First-principles data

| Formula | Symmetry | Case | Theory | Result | experiment |
|---|---|---|---|---|---|
| tetragonal Sn2GeSi | P-4m2 | +1% (001) biaxial strain, out-of-plane dimension fixed | GFN1-xTB (tight binding) | strain energy Es 2.455 meV/atom; avg. in-plane stress (+ = tension) 1.378 GPa | - |
| trigonal Co-Cu compound Co2Cu | P-3m1 | - | PBE | net magnetic moment μ 1.05 μB/atom | - |
| rhombohedral VTaCSi | R3m | (0001) biaxial strain, ε = -1.2% | PBE | calculated energy band gap 0.00 eV | - |
| monoclinic TaNbO5 (tantalum niobium oxide) | P2/m | - | PBEsol | formation energy -2.75 eV atom⁻¹ | - |
| orthorhombic Al2SiO5 | Cmcm | - | r2SCAN | ΔE (vs. Pnma phase) 105.1 meV/atom | - |
| Ta2WMoSe8 | P3m1 | -0.75% uniaxial strain along [11-20] | LDA | calculated energy band gap 0.00 eV | - |
| tetragonal lithium iron(II) arsenate (LiFeAsO4) | I-4 | - | PET-OMat-S (machine-learned potential) | mean atomic volume 13.9 Å3/atom | - |
| rhombohedral MnZrO3 (manganese zirconium oxide) | R-3 | - | PBEsol | calculated energy band gap 1.90 eV | - |
| Fe2Ni | P-3m1 | - | WC | mean density of states in a window of roughly ±0.2 eV centred on EF 0.917 states/eV per atom; mean Fermi speed 3.149 10⁵ m/s; spin polarisation of the electronic states near the Fermi level -57.97 %; maximum atom-resolved spin moment 2.522 Bohr magnetons; ΔE (vs. I4/mmm phase) 65.30 meV/atom | - |
| monoclinic MgCdAs2O7 | C2 | with the lattice vectors of MgZnAs2O7 | HSE06@PBE | calculated direct band gap 4.437 eV | - |
| monoclinic PbZn2N2 (lead zinc nitride) | P2/m | - | LDA | mean density of states in a window of roughly ±0.2 eV centred on EF 0.216 states/eV per atom | - |
| cubic titanium(IV) oxide (TiO2) | Fd-3m | - | PBEsol | mass per unit volume 1.837 g/cm³; nearest-neighbor distance averaged over all atoms 1.803 angstrom; unit-cell parameter a 8.328 angstrom; mean Ti-site bond distance (CN = 4) 1.803 angstrom | TiO2 (rutile, P42/mnm): density = 4.26 g/cm³ (specific gravity) |
| tetragonal SrSbSe2F | P4/nmm | (001) biaxial strain, ε = +1.2% | PBE+D3(BJ) | mean atomic volume 24.0 Å3/atom | - |
| rhombohedral MgZnO2 (magnesium zinc oxide) | R3m | (0001) biaxial strain, ε = -0.8% | PBE | strain energy Es 1.332 meV/atom; avg. in-plane stress (+ = tension) -2.003 GPa | - |
| trigonal Co-Pd-Cu-Sn compound CoPd3Cu2Sn6 | P-3m1 | - | MACE-MPA-0 (machine-learned potential) | single-crystal elastic constant C44 43.98 GPa | - |
| monoclinic Cs6ZnSnSe6 (cesium zinc tin selenide) | Cm | - | PBEsol | mean atomic volume 39.5 Å3/atom | - |
| Cd2SeTe | C2/m | - | LDA | calculated energy band gap 0.00 eV | - |
| rhombohedral SiNbCN | R3m | - | PET-OMat-S (machine-learned potential) | single-crystal elastic constant C11 265.8 GPa; single-crystal elastic constant C12 349.3 GPa; single-crystal elastic constant C13 129.6 GPa; single-crystal elastic constant C33 564.1 GPa; single-crystal elastic constant C44 39.61 GPa | - |
| orthorhombic Sr-Zn compound SrZn2 | Cmmm | - | PBEsol | mass per unit volume 5.015 g/cm³; nearest-neighbor distance averaged over all atoms 2.826 angstrom; unit-cell parameter a 4.490 angstrom; lattice parameter b 7.741 angstrom; c lattice constant 4.161 angstrom; mean Sr-site bond distance (CN = 16) 3.569 angstrom | - |
| monoclinic Al8P3As5 | P2 | with the lattice vectors of Ga8P3As5 | HSE06 | calculated direct band gap 2.124 eV | - |
| zinc-blende SiGe | F-43m | - | r2SCAN | compression modulus 88 GPa | - |
| Pb5C4Ge | P3m1 | at 1 GPa | PBEsol | mean density of states in a window of roughly ±0.2 eV centred on EF 0.229 states/eV per atom | - |
| orthorhombic Fe-Co compound Fe7Co | Cmmm | - | PBEsol | formation energy 0.00 eV atom⁻¹ | - |
| HfTa5N6 | P-6m2 | - | PBE | mean atomic volume 10.8 Å3/atom | - |